r2SCAN+rVV10 with HSE06 band edges run on 3R-tungsten diselenide, substitutional Mo on the W site (MoW), at the allowed chemical potentials that minimize its formation energy (remark: further charges may be stable) finished: E_form (EF at midgap) = 0.01 eV
r2SCAN+U run on NiV₂Te₂O₁₀ in P-1, (101) facet, top layer half a plane of Te, then O finished: m_loc of the uppermost Ni sites = 1.67 Bohr magnetons
r2SCAN with HSE06 band edges run on CuAuGa₂O₄ in P-6m2, substitutional N on the O site (NO), 2h site at (1/3, 2/3, 0.32) finished: (0/-) level relative to the valence band maximum = 0.13 eV, (0/-) level's depth below the conduction band minimum = 1.36 eV
r²SCAN run on gamma′-Fe₃PtN, (100) facet, top layer FePt, then Fe₂N and, on the other side, top layer Fe₂N, then FePt finished: surface energy averaged over both terminations = 1.78 J m-2, mean surface stress (fxx + fyy)/2 (tension positive) = 2.5 N/m
r²SCAN run on Sc3Pt2Ga4 in C2/m, (001) surface, ending in Ga over Sc finished: surface relaxation Δz of the outer Ga atoms (relative to the slab center, outward positive) = -0.41 Å
r²SCAN run on CrTa2O6 in P42/mnm, (100) surface, ending in 3 O over CrTa2, from the bulk band edges finished: IP = 4.98 eV
r²SCAN run on Zn0.75Cr0.25O in P63/mmc, random alloy finished: E_f = -1.59 eV per atom
r2SCAN with HSE06 band edges run on Zn₇P₁₀ in Fdd2, substitutional Si on the P site (SiP), Wyckoff position 16b at (0.05, 0.37, 0.6) finished: (+/0) level relative to the valence band maximum = 0.49 eV, (+/0) level's depth below the conduction band minimum = 1.63 eV, (0/-) level relative to the valence band maximum = 0.52 eV, (0/-) level's depth below the conduction band minimum = 1.59 eV
r2SCAN with HSE06 band edges run on Sr₂MgTeO₆ in C2/m, Sr-on-Mg antisite defect (SrMg), at the allowed chemical potentials that minimize its formation energy finished: E_form (EF at midgap) = 2.14 eV
r2SCAN+U+rVV10 run on Fe(BF4)2 in C2/m, (110) surface, ending in F over F and B finished: scalar surface stress ½ Tr f (positive if tensile) = 0.2 N/m
r2SCAN+rVV10 with HSE06 band edges run on C₉H₈O₄S in P-1, substitutional N on the O site (NO), chemical potentials from equilibrium with the compound's decomposition products, position 2i, (x, y, z) = (0.21, 0.93, 0.62) (remark: further charges may be stable) finished: E_form (EF at midgap) = 2.14 eV
r2SCAN with HSE06 band edges run on Cu₂SiSe₃ in Cc, H interstitial (Hᵢ), at the allowed chemical potentials that minimize its formation energy finished: E_form (EF at midgap) = 1.38 eV
r2SCAN+rVV10 run on LaAgSb₂ in P4/nmm, (001) facet, top layer half a plane of Sb, then La finished: scalar surface stress ½ Tr f (positive if tensile) = 0.0 N/m
r²SCAN run on KPO₂NH in R-3, (10-11) facet, top layer O, then KO, from the bulk band edges finished: IP = 6.82 eV
r2SCAN on a learned potential's paths run on Ba2WO3F4 in Cc, F migration by the vacancy mechanism, charge: -1, path: the easiest that leads in all three directions finished: 3D migration barrier = 0.86 eV
r2SCAN with HSE06 band edges run on YAgSe2 in P212121, Y on Ag's site, in the growth that favours it most finished: defect formation energy at the valence band maximum (q = +2) = -0.10 eV, defect formation energy at the valence band maximum (q = 0) = 3.40 eV
HSE run on Cu₂ZnGe₀.₆₂₅Sn₀.₃₇₅S₄ in I-42m, disordered solid solution finished: computed band gap = 1.44 eV
r²SCAN run on Fe₅Ga₃ in Cmmm, (110) facet, top layer FeGa, then FeGa and 2 Fe and, on the other side, top layer FeGa, then 2 Fe finished: surface energy averaged over both terminations = 1.72 J m-2, mean surface stress (fxx + fyy)/2 (tension positive) = 2.3 N/m
r²SCAN run on Hf₃Si in I4/mmm, (001) facet, top layer HfSi, then 2 Hf and, on the other side, top layer 2 Hf, then HfSi finished: surface energy averaged over both terminations = 1.66 J m-2, mean surface stress (fxx + fyy)/2 (tension positive) = 2.2 N/m
HSE run on Ca₂Sb₂S₅ in P2₁/c, substitutional Sn on the Sb site (SnSb), crystallographic site 4e, x/a = 0.12, y/b = 0.74, z/c = 0.57 finished: (+/0) level relative to the valence band maximum = 0.33 eV, (+/0) level's depth below the conduction band minimum = 1.81 eV, (0/-) level relative to the valence band maximum = 0.68 eV, (0/-) level's depth below the conduction band minimum = 1.47 eV
r²SCAN run on monoclinic Nb₆C₅, (10-1) facet, top layer Nb, then Nb₄C₅ finished: surface relaxation Δz of the outer Nb atoms (relative to the slab center, outward positive) = -0.28 Å
r²SCAN run on Ta0.25Sc0.75B2 in P6/mmm, random alloy finished: mixing enthalpy = -91.1 meV/atom, Ω (regular solution model) = -1.457 eV per shared site, calculated density = 5.76 g/cm³, (V − V_Vegard)/V_Vegard = -1.4 %
r2SCAN with HSE06 band edges run on scandium(III) selenide in Fddd, substitutional Co on the Sc site (CoSc), Wyckoff site 16g, x = 0.12, y = 0.12, z = 0.04 finished: zero-phonon line (ZPL) for hole capture at q = -2 = 1.16 eV, lattice relaxation energy for hole capture by the -2 charge state = 0.40 eV, average phonon energy ⟨ħω⟩ for hole trapping at a defect of charge -2 = 26 meV, Huang–Rhys factor S (lower bound, hole capture, q = -2) = 15.3, classical hole capture barrier from the configuration coordinate diagram (initial charge -2) = 0.37 eV, PL peak position for radiative hole capture by the -2 charge state = 0.77 eV
r2SCAN with HSE06 band edges run on Mg₂Te₂O₇ in Cm, Te vacancy (VTe), 2a site at (0.72, 0, 0.37) finished: (+/-) level relative to the valence band maximum = 1.96 eV, (+/-) level's depth below the conduction band minimum = 2.54 eV, (-/2-) level relative to the valence band maximum = 2.63 eV, (-/2-) level's depth below the conduction band minimum = 1.86 eV
r2SCAN with HSE06 band edges run on wurtzite GaN in P63mc, Sb on Ga's site (remark: further charges may be stable) finished: (2+/+) level relative to the valence band maximum = 2.46 eV, (2+/+) level's depth below the conduction band minimum = 0.74 eV, (+/0) level relative to the valence band maximum = 2.79 eV, (+/0) level's depth below the conduction band minimum = 0.41 eV
r²SCAN run on YAu₃Si₂ in C2/m, (100) facet, top layer Au, then Si and, on the other side, top layer Au, then Y finished: surface energy averaged over both terminations = 1.06 J m-2, mean surface stress (fxx + fyy)/2 (tension positive) = 1.6 N/m
r2SCAN with HSE06 band edges run on BaZn₃V₂O₈(OH)₂ in R-3m, vanadium-on-Zn antisite defect (remark: By its imaginary polar vibration the perfect crystal would distort at 0 K, and these numbers are for the undistorted form) finished: unpaired-spin count for q = +3 = 0.00, unpaired-spin count for q = +2 = 1, unpaired-spin count for q = +1 = 2, unpaired-spin count for q = 0 = 3, unpaired-spin count for q = -1 = 4
r²SCAN run on YPt2B2C in I4/mmm, (112) surface, ending in B over YPt2C finished: surface relaxation Δz of the outer B atoms (relative to the slab center, outward positive) = -0.20 Å
PBE0 run on wurtzite zinc oxide in P6₃mc, complex formed by substitutional Na on the Zn site and substitutional S on the O site (NaZn–SO) (remark: a level of Na_Zn may be missing) finished: association energy for (Na_Zn-S_O)′ from Na_Zn′ + S_O× (positive means attraction) = -0.16 eV
r2SCAN with HSE06 band edges run on cotunnite-type calcium hydride in Pnma, substitutional Y on the Ca site (YCa) finished: (+/0) level relative to the valence band maximum = 3.79 eV, (+/0) level's depth below the conduction band minimum = 0.26 eV
r²SCAN run on HfCo3B2 in P6/mmm, (10-11) surface, ending in half a plane of Co over B finished: surface relaxation Δz of the outer Co atoms (relative to the slab center, outward positive) = -0.27 Å
r²SCAN run on post-perovskite calcium iridate, (100) facet, top layer CaIrO₃, then CaIrO₃ finished: scalar surface stress ½ Tr f (positive if tensile) = -0.2 N/m